Relaxed structures from a DFT study of TaAl3 (I4/mmm); D022 structure, in biaxial tension in (100)

They can include metastable forms, forms that only their symmetry keeps from distorting, and reference structures, such as a clean host or a free molecule. Many lattices were held, and may come from another functional.

The crystal (TaAl3), relaxed in r2SCAN with its biaxial tensile strain held at 0.8% and its other strains free:
{"group": "Immm", "cell": {"a": 3.814, "b": 3.864, "c": 8.564}, "sites": [["Al", "2c", 0, 0, 0.5], ["Al", "4j", 0, 0.5, 0.2501], ["Ta", "2a", 0, 0, 0]]}

The crystal (TaAl3), relaxed in r2SCAN with its biaxial tensile strain held at 2% and its other strains free:
{"group": "Immm", "cell": {"a": 3.786, "b": 3.91, "c": 8.666}, "sites": [["Al", "2c", 0, 0, 0.5], ["Al", "4j", 0, 0.5, 0.2503], ["Ta", "2a", 0, 0, 0]]}

The crystal (TaAl3), relaxed in r2SCAN with its biaxial tensile strain held at 4% and its other strains free:
{"group": "Immm", "cell": {"a": 3.739, "b": 3.986, "c": 8.836}, "sites": [["Al", "2c", 0, 0, 0.5], ["Al", "4j", 0, 0.5, 0.251], ["Ta", "2a", 0, 0, 0]]}

The crystal (TaAl3), relaxed in r2SCAN with its biaxial tensile strain held at 6% and its other strains free:
{"group": "Immm", "cell": {"a": 3.686, "b": 4.063, "c": 9.006}, "sites": [["Al", "2c", 0, 0, 0.5], ["Al", "4j", 0, 0.5, 0.2521], ["Ta", "2a", 0, 0, 0]]}

The crystal (TaAl3), relaxed in r2SCAN with its biaxial tensile strain held at 8% and its other strains free:
{"group": "Immm", "cell": {"a": 3.626, "b": 4.14, "c": 9.175}, "sites": [["Al", "2c", 0, 0, 0.5], ["Al", "4j", 0, 0.5, 0.2533], ["Ta", "2a", 0, 0, 0]]}

The crystal (TaAl3), relaxed in r2SCAN with its biaxial tensile strain held at 12% and its other strains free:
{"group": "Immm", "cell": {"a": 3.383, "b": 4.293, "c": 9.515}, "sites": [["Al", "2c", 0, 0, 0.5], ["Al", "4j", 0, 0.5, 0.2538], ["Ta", "2a", 0, 0, 0]]}

The crystal (TaAl3), relaxed in r2SCAN with its biaxial tensile strain held at 11% and its other strains free:
{"group": "Immm", "cell": {"a": 3.488, "b": 4.255, "c": 9.43}, "sites": [["Al", "2c", 0, 0, 0.5], ["Al", "4j", 0, 0.5, 0.2546], ["Ta", "2a", 0, 0, 0]]}

The crystal (TaAl3), relaxed in r2SCAN with its biaxial tensile strain held at 10% and its other strains free:
{"group": "Immm", "cell": {"a": 3.546, "b": 4.216, "c": 9.345}, "sites": [["Al", "2c", 0, 0, 0.5], ["Al", "4j", 0, 0.5, 0.2543], ["Ta", "2a", 0, 0, 0]]}

The crystal (TaAl3), relaxed in r2SCAN with its biaxial tensile strain held at 9% and its other strains free:
{"group": "Immm", "cell": {"a": 3.589, "b": 4.178, "c": 9.26}, "sites": [["Al", "2c", 0, 0, 0.5], ["Al", "4j", 0, 0.5, 0.2538], ["Ta", "2a", 0, 0, 0]]}

The crystal (TaAl3), relaxed in PBEsol with its biaxial tensile strain held at 0.8% and its other strains free:
{"group": "Immm", "cell": {"a": 3.811, "b": 3.861, "c": 8.571}, "sites": [["Al", "2c", 0, 0, 0.5], ["Al", "4j", 0, 0.5, 0.2501], ["Ta", "2a", 0, 0, 0]]}

The crystal (TaAl3), relaxed in PBEsol with its biaxial tensile strain held at 2% and its other strains free:
{"group": "Immm", "cell": {"a": 3.783, "b": 3.907, "c": 8.673}, "sites": [["Al", "2c", 0, 0, 0.5], ["Al", "4j", 0, 0.5, 0.2503], ["Ta", "2a", 0, 0, 0]]}

The crystal (TaAl3), relaxed in PBEsol with its biaxial tensile strain held at 4% and its other strains free:
{"group": "Immm", "cell": {"a": 3.733, "b": 3.983, "c": 8.843}, "sites": [["Al", "2c", 0, 0, 0.5], ["Al", "4j", 0, 0.5, 0.2511], ["Ta", "2a", 0, 0, 0]]}

The crystal (TaAl3), relaxed in PBEsol with its biaxial tensile strain held at 6% and its other strains free:
{"group": "Immm", "cell": {"a": 3.678, "b": 4.06, "c": 9.013}, "sites": [["Al", "2c", 0, 0, 0.5], ["Al", "4j", 0, 0.5, 0.2522], ["Ta", "2a", 0, 0, 0]]}

The crystal (TaAl3), relaxed in PBEsol with its biaxial tensile strain held at 8% and its other strains free:
{"group": "Immm", "cell": {"a": 3.614, "b": 4.137, "c": 9.183}, "sites": [["Al", "2c", 0, 0, 0.5], ["Al", "4j", 0, 0.5, 0.2534], ["Ta", "2a", 0, 0, 0]]}

The crystal (TaAl3), relaxed in PBEsol with its biaxial tensile strain held at 9% and its other strains free:
{"group": "Immm", "cell": {"a": 3.573, "b": 4.175, "c": 9.268}, "sites": [["Al", "2c", 0, 0, 0.5], ["Al", "4j", 0, 0.5, 0.254], ["Ta", "2a", 0, 0, 0]]}

The crystal (TaAl3), relaxed in PBEsol with its biaxial tensile strain held at 12% and its other strains free:
{"group": "Immm", "cell": {"a": 3.275, "b": 4.29, "c": 9.523}, "sites": [["Al", "2c", 0, 0, 0.5], ["Al", "4j", 0, 0.5, 0.2531], ["Ta", "2a", 0, 0, 0]]}

The crystal (TaAl3), relaxed in PBEsol with its biaxial tensile strain held at 11% and its other strains free:
{"group": "Immm", "cell": {"a": 3.463, "b": 4.252, "c": 9.438}, "sites": [["Al", "2c", 0, 0, 0.5], ["Al", "4j", 0, 0.5, 0.2551], ["Ta", "2a", 0, 0, 0]]}

The crystal (TaAl3), relaxed in PBEsol with its biaxial tensile strain held at 10.5% and its other strains free:
{"group": "Immm", "cell": {"a": 3.5, "b": 4.232, "c": 9.396}, "sites": [["Al", "2c", 0, 0, 0.5], ["Al", "4j", 0, 0.5, 0.2549], ["Ta", "2a", 0, 0, 0]]}

The crystal (TaAl3), relaxed in PBEsol with its biaxial tensile strain held at 10% and its other strains free:
{"group": "Immm", "cell": {"a": 3.527, "b": 4.213, "c": 9.353}, "sites": [["Al", "2c", 0, 0, 0.5], ["Al", "4j", 0, 0.5, 0.2546], ["Ta", "2a", 0, 0, 0]]}

The crystal (TaAl3), relaxed in RPBE with its biaxial tensile strain held at 0.8% and its other strains free:
{"group": "Immm", "cell": {"a": 3.862, "b": 3.913, "c": 8.679}, "sites": [["Al", "2c", 0, 0, 0.5], ["Al", "4j", 0, 0.5, 0.2501], ["Ta", "2a", 0, 0, 0]]}

The crystal (TaAl3), relaxed in RPBE with its biaxial tensile strain held at 2% and its other strains free:
{"group": "Immm", "cell": {"a": 3.834, "b": 3.959, "c": 8.782}, "sites": [["Al", "2c", 0, 0, 0.5], ["Al", "4j", 0, 0.5, 0.2503], ["Ta", "2a", 0, 0, 0]]}

The crystal (TaAl3), relaxed in RPBE with its biaxial tensile strain held at 4% and its other strains free:
{"group": "Immm", "cell": {"a": 3.785, "b": 4.037, "c": 8.954}, "sites": [["Al", "2c", 0, 0, 0.5], ["Al", "4j", 0, 0.5, 0.251], ["Ta", "2a", 0, 0, 0]]}

The crystal (TaAl3), relaxed in RPBE with its biaxial tensile strain held at 6% and its other strains free:
{"group": "Immm", "cell": {"a": 3.729, "b": 4.114, "c": 9.127}, "sites": [["Al", "2c", 0, 0, 0.5], ["Al", "4j", 0, 0.5, 0.252], ["Ta", "2a", 0, 0, 0]]}

The crystal (TaAl3), relaxed in RPBE with its biaxial tensile strain held at 8% and its other strains free:
{"group": "Immm", "cell": {"a": 3.666, "b": 4.192, "c": 9.299}, "sites": [["Al", "2c", 0, 0, 0.5], ["Al", "4j", 0, 0.5, 0.2531], ["Ta", "2a", 0, 0, 0]]}

The crystal (TaAl3), relaxed in RPBE with its biaxial tensile strain held at 9% and its other strains free:
{"group": "Immm", "cell": {"a": 3.624, "b": 4.231, "c": 9.385}, "sites": [["Al", "2c", 0, 0, 0.5], ["Al", "4j", 0, 0.5, 0.2536], ["Ta", "2a", 0, 0, 0]]}

The crystal (TaAl3), relaxed in RPBE with its biaxial tensile strain held at 12% and its other strains free:
{"group": "Immm", "cell": {"a": 3.337, "b": 4.347, "c": 9.643}, "sites": [["Al", "2c", 0, 0, 0.5], ["Al", "4j", 0, 0.5, 0.2528], ["Ta", "2a", 0, 0, 0]]}

The crystal (TaAl3), relaxed in RPBE with its biaxial tensile strain held at 11% and its other strains free:
{"group": "Immm", "cell": {"a": 3.514, "b": 4.309, "c": 9.557}, "sites": [["Al", "2c", 0, 0, 0.5], ["Al", "4j", 0, 0.5, 0.2546], ["Ta", "2a", 0, 0, 0]]}

The crystal (TaAl3), relaxed in RPBE with its biaxial tensile strain held at 10.5% and its other strains free:
{"group": "Immm", "cell": {"a": 3.55, "b": 4.289, "c": 9.514}, "sites": [["Al", "2c", 0, 0, 0.5], ["Al", "4j", 0, 0.5, 0.2545], ["Ta", "2a", 0, 0, 0]]}

The crystal (TaAl3), relaxed in RPBE with its biaxial tensile strain held at 10% and its other strains free:
{"group": "Immm", "cell": {"a": 3.578, "b": 4.27, "c": 9.471}, "sites": [["Al", "2c", 0, 0, 0.5], ["Al", "4j", 0, 0.5, 0.2542], ["Ta", "2a", 0, 0, 0]]}
